Calculated properties

Task: estimate the HSE06-D3(BJ)//r2SCAN+rVV10 result for the etch step (*N)3Si(OH) + H2O(g) → (*N)2Si(OH)2 + *NH (H2O breaking the Si-N back bond, with a neighbouring group of the surface as the proton's relay) on a-Si3N4 surface model with 4.3 NH2 sites and 4.3 NH sites per nm² (Si site with initial bond lengths Si-O 1.65 Å and Si-N 1.74, 1.75, 1.77 Å, breaking the 1.75 Å bond, 1.16 nm² cell) (remark: not checked against measurements; its edge-sharing tetrahedra may be unusually reactive; one patch of a glass that a learned potential made; one site of one small amorphous model; the surface is metastable, as it has a lower form).
Answer: reaction energy (from the separated reactants to the product) -0.59 eV

Q: What does r2SCAN on r2SCAN+rVV10 geometries give for the reaction Y-O + H2O → Y-OH + H-O of one molecule with one Y-O bond in amorphous-phase Y2O3 (one typical reaction site, bond length 2.49 Å, first shell of the attacked Y: 5 O, of the leaving O: 4 Y at 102°, 114° and 115° to the bond) (remark: the same calculation in r2SCAN+rVV10 missed its lab check on reaction energies; a learned potential made the glass; other bonds change too; the search is unsure in glasses with a metal; the molecule falls apart with no barrier; the attacked bond doesn't fully break)?
A: The reaction energy (from the free gas and the empty glass, negative if favourable) is 0.76 eV.

Q: What does rev-vdW-DF2//r2SCAN+rVV10 give for the reaction AlMe3 → C3H8Al* + H* (by C-H scission; AlMe3 = trimethylaluminium) at a full inhibitor layer of bis(dimethylamino)dimethylsilane (bound by SiMe2(NMe2)2 → SiC4H12N* + C2H6N*; 1.3 per nm²) on bare (110) face of tungsten (1.48 nm² surface unit cell) (remark: not checked against measurements)?
A: The reaction energy (from the separated reactants to the adsorbed products) is -1.05 eV.

Q: What does optB88-vdW//rev-vdW-DF2 give for Al(CH3)2I(ads) → Al(CH3)2(ads) + I(ads) on Al-terminated Al3Ti(110) (remark: this method puts whole depositions too far uphill; an adsorbate has partly split)?
A: The reaction energy (each species adsorbed separately) is -0.08 eV.